First-principles data

CuPt3Al12 [Im-3m] by DFT-LDA (remark: doubtful: it includes the strain energy of another functional's geometry) -> formation energy -0.36 eV/atom
romarchite (stannous oxide), two-dimensional crystal, 1L by MACE-MPA-0 (machine-learned potential) (remark: doubtful: it includes the strain energy of another functional's geometry) -> formation energy -1.35 eV/atom
orthorhombic TaVN2 [Imm2] by r²SCAN (remark: doubtful: it includes the strain energy of another functional's geometry) -> formation energy -1.34 eV/atom
cubic Ca2Ta2O7 (calcium pyrotantalate) [Fd-3m] by DFT-LDA (remark: doubtful: it includes the strain energy of another functional's geometry) -> formation energy -3.39 eV/atom
rhombohedral ZrNb3C4 [R-3m] by r²SCAN -> formation energy -0.80 eV/atom
CoMoS2Se2 [Cm], sheet, 1 layer by MACE-MPA-0 (machine-learned potential) (remark: doubtful: it includes the strain energy of another functional's geometry) -> formation energy -0.45 eV/atom
LaFeSi [P4/nmm] by GGA-PBE (remark: doubtful: it includes the strain energy of another functional's geometry) -> formation energy -0.58 eV/atom
rutile-type iridium dioxide by DFT-LDA (remark: doubtful: it includes the strain energy of another functional's geometry) -> formation energy -1.17 eV/atom [lab value: formation enthalpy -240.16 kJ/mol (298 K)]
monoclinic ordered In0.25Al0.5Ga0.25As0.5Sb0.5 [Pm] by PET-OMAD-S (machine-learned potential) -> formation energy -0.20 eV/atom
orthorhombic CaZnCu4 [Cmmm] by vdW-DF-cx -> formation energy -0.15 eV/atom
tetragonal Zn2SiO4 (zinc silicate) [I-42d] by SevenNet-0 (machine-learned potential) -> formation energy -2.06 eV/atom [lab value: Zn2SiO4 (R-3): formation enthalpy -391.3 kcal/mol (298 K)]
monoclinic TiVO4 [Pc] by GGA-PBEsol (remark: doubtful: it includes the strain energy of another functional's geometry) -> formation energy -2.75 eV/atom
monoclinic Sn3S4Se2 [C2/m], two-dimensional crystal, 1L by r2SCAN+D3(BJ) (remark: doubtful: it includes the strain energy of another functional's geometry) -> formation energy -0.46 eV/atom
tetragonal K2ReI4Cl2 [I4/mmm] by r²SCAN (remark: doubtful: it includes the strain energy of another functional's geometry) -> formation energy -1.14 eV/atom
orthorhombic SbSI (antimony sulfide iodide) [Pnma] by SevenNet-0+D3(BJ) (machine-learned potential) -> formation energy -0.56 eV/atom [lab value: SbSI (phase not stated): formation enthalpy -25.4 kcal/mol, or -0.367 eV/atom (vapour pressure measurement)]
orthorhombic TiIn3 [Imm2] by SevenNet-0 (machine-learned potential) -> formation energy -0.08 eV/atom
NaSbTe2 [R-3m] by PET-OMat-S+D3(BJ) (machine-learned potential) -> formation energy -0.46 eV/atom
rhombohedral NaHFCl [R3m] by GGA-PBE -> formation energy -1.71 eV/atom
orthorhombic In3P2As [C222_1] by GGA-PBE -> formation energy -0.23 eV/atom
HfZrS4 [C2/m], sheet, 1 layer by PBE+D3(BJ) -> formation energy -1.60 eV/atom
ZnCd3 [Immm] by MACE-MPA-0 (machine-learned potential) -> formation energy 0.03 eV/atom
Fe3CoIr3In [Pmmm] by SevenNet-l3i5 (machine-learned potential) -> formation energy -0.02 eV/atom
Hf2Zr2P4ICl3, sheet by r²SCAN (remark: doubtful: it includes the strain energy of another functional's geometry) -> formation energy -1.25 eV/atom
Cr2Te3 [R-3] by revPBE (remark: doubtful: it includes the strain energy of another functional's geometry) -> formation energy -0.25 eV/atom
rhombohedral Bi2Se3 [R-3m], sheet, 1 layer by PBE+D3(BJ) -> formation energy -0.32 eV/atom
monoclinic ordered InAl0.5Ga2.5NAs3 [Cm] by PET-OMAD-S (machine-learned potential) -> formation energy -0.25 eV/atom
monoclinic ordered Sn0.5Ge0.5Se0.5S0.5 [Pm] by optB88-vdW -> formation energy -0.45 eV/atom
VFeCoSi [F-43m] by GGA-PBE -> formation energy -0.48 eV/atom
monoclinic Mg4Zn3O7 [C2/m] by revPBE (remark: doubtful: it includes the strain energy of another functional's geometry) -> formation energy -1.95 eV/atom
Ge3As4 [P-43m] by r²SCAN -> formation energy -0.01 eV/atom
rhombohedral MoPBr [R3m], two-dimensional crystal, 1L by PET-MAD-S 1.6 (machine-learned potential) (remark: doubtful: it includes the strain energy of another functional's geometry) -> formation energy -0.28 eV/atom
Hf4AgZnAlGa5 [P-1] by GGA-PBE -> formation energy -0.33 eV/atom